| crystal | space group | functional | formation energy [eV per atom] |
|---|---|---|---|
| hexagonal AlC2TaTi2 | P6_3/mmc | GGA-PBEsol | -0.81 |